DFT results

Q: What does PBEsol give for perovskite-structured NaTaO3 (stress-free, space group Pnma, pseudocubic axes a ≤ b ≤ c) (remark: not checked against measurements)?
A: The mean bond angle at the anions that join octahedra is 158.1 degrees and the largest deviation of a cell angle from 90° is 0.6 degrees.